## amorphous InGaZnO4 (a-InGaZnO4), O atom (bonded to 3 Ga; to 2 Ga and 1 Zn without the defect; 1.88 Å from the defect) at an O vacancy (charge 0; the missing O was bonded to 2 Ga and 1 Zn; nearest metals Ga at 1.1 Å, Zn at 2.1 Å, Ga at 2.8 Å, Ga at 3.0 Å and Ga at 3.2 Å)
r²SCAN results
remark: not checked against measurements; a learned potential made the glass; with the core hole its sign may differ
initial-state O 1s core-level binding energy shift relative to the O average in the defect-free film: 0.42 eV
defect-induced initial-state shift in the O 1s binding energy of the same atom: 0.33 eV